DFT results

crystal & symmetry & system & functional & result \\
\hline
LiBa$_2$GaS$_4$ & P2$_1$/m & - & TASK & theoretical TASK band gap indirectness (E$_{dir}$ − E$_g$) 0.14 eV \\
Ni$_5$O$_4$(AsO$_4$)$_2$ & P-1 & double counting: following, kelvin: 600 & r2SCAN+DMFT at 600 K with no U on the anions, paramagnetic & DMFT-calculated electronic gap of the paramagnet 0.0 eV; max. long-lived local moment m$_z$ (DMFT, PM phase) 1.40 Bohr magnetons; maximum root-mean-square z component of the instantaneous local moment in DMFT 1.61 Bohr magnetons \\